Simulation summary

clean Co(0001), surface Co atom (bonded to 9 Co, and to 2 C of the adsorbate; 0.3 Å above the adsorbate-free surface's top heavy atom) beside intact adsorbed CoCp(CO)2, coverage 1.19 per nm² | RPBE ΔSCF on r2SCAN+rVV10 geometries (remark: its lab check passed, but had no case like this; about the mean of a spin-split line) | core-level Co 2p3/2 binding-energy shift (relative to the substrate's own line) -0.13 eV